Calculated properties

At the transition-state theory on r²SCAN+rVV10 (no better than guessing on published processes) level, the initial uptake of RuO4 with no inhibitor on disordered RuO2 layer on Ru(0001), with 3.8 OH per nm² (a model of ruthenium's native oxide) versus amorphous SiO2 with 4.1 OH per nm² (precursor gas at 10 Pa) (remark: this method missed its lab check on sticking probabilities; first steps on ideal surfaces, not a film's selectivity; one patch of a glass that a learned potential made; the limits are for a further step that takes 1 s or no time; the slab has a lower form; this approach missed its lab check on selectivity; uptake on oxidised Ru may be too high) shows a lower limit of log10 of the uptake rate on oxidised Ru over that on SiO2 at 150 °C of 11.3, a lower limit of log10 of the uptake rate on oxidised Ru over that on SiO2 at 250 °C of 10.0, a lower limit of log10 of the uptake rate on oxidised Ru over that on SiO2 at 350 °C of 9.1, an upper end of the estimated range of log10 of the oxidized Ru to SiO2 uptake rate ratio at 150 °C of 23.4, an upper end of the estimated range of log10 of the oxidized Ru to SiO2 uptake rate ratio at 250 °C of 22.0 and an upper end of the estimated range of log10 of the oxidized Ru to SiO2 uptake rate ratio at 350 °C of 21.1.